compound; space group; system; functional; result; observed
AcTaO₄; C2/c, #15; -; HSE06; calculated energy gap 5.90 eV; -
L10 MnPd; -; -; r²SCAN; "modulus of rigidity 74 GPa; elastic modulus 188 GPa"; -
NiSb2O6; P42/mnm; -; r²SCAN; magnetic moment per atom 0.00 Bohr magnetons per atom; -
LaAl₂Ge₂; I4/mmm, #139; -; r²SCAN; "modulus of rigidity 22 GPa; elastic modulus 59 GPa"; -
KGa3; I-4m2; -; PBE; calculated energy gap 0.21 eV; -
BaBe4As2Se2; Amm2; -; rev-vdW-DF2; mass per unit volume 4.21 g/cc; -
Fe2AuF3; C2; -; r2SCAN+U; mass per unit volume 5.03 g/cc; -
SrCdSb₂; Imm2, #44; -; r2SCAN+rVV10; E_f -0.70 eV/atom; -
beta-FeB; -; -; r²SCAN; E_f -0.24 eV/atom; formation enthalpy -71.2 kJ/mol (orthorhombic)
Cs₃NiSiO₅; P2₁/m, #11; -; r2SCAN+U; E_f -1.99 eV/atom; -
MgAl₂Te₄; P4̄2m, #111; -; r2SCAN+rVV10; magnetic moment per atom 0.00 Bohr magnetons per atom; -
Na₅LiO₂S; P4/mmm, #123; -; r2SCANh; E_f -1.38 eV/atom; -
Co₅Al₃O₁₂; C2/m, #12; -; r2SCAN+U; "mass per unit volume 5.13 g/cc; ΔE vs. competing phases 120 meV per atom"; -
rhombohedral Y2Fe17; R-3m; transition: Curie; r2SCAN linear response, mean field; mean-field T_C from linear-response exchange parameters 2107 K; -
NaCu2InI6; Pm; -; r2SCAN+rVV10; calculated energy gap 0.00 eV; -
Rh₂Pt₃In₆; P4/mmm, #123; -; PBE; "modulus of rigidity 19.1 GPa; elastic modulus 55 GPa"; -
Li3Mn3CN2; P4/nmm; -; r²SCAN; magnetic moment per atom 0.00 Bohr magnetons per atom; -
MnFeBeSi; I4̄m2, #119; -; r²SCAN; calculated energy gap 0.00 eV; -
SmMg₂Pt₂Sb₃; P3m1, #156; -; r²SCAN; "mass per unit volume 8.41 g/cc; ΔE vs. competing phases 34 meV per atom; electronic DOS g(E_F) 0.31 per eV per atom"; -
NbRh; Pmma, #51; -; r²SCAN; E_f -0.43 eV/atom; -
BiHgO2Br; C2/c; -; r2SCAN+D4; magnetic moment per atom 0.00 Bohr magnetons per atom; -
ScVNiAl; F4̄3m, #216; -; PBE; magnetic moment per atom 0.75 Bohr magnetons per atom; -
LaCo₄; I4/mmm, #139; -; r²SCAN; "site magnetic moment (max.) 1.96 μB; μ_0M 0.97 T; absolute DOS spin polarization at E_F 50 %; energy of the lowest non-ferromagnetic order relative to the ferromagnetic state 45.8 meV per magnetic atom"; -
CaNiO₂; R3̄m, #166; -; r²SCAN; "mass per unit volume 4.92 g/cc; ΔE vs. competing phases 59 meV per atom; E_coh 5.24 eV/atom"; -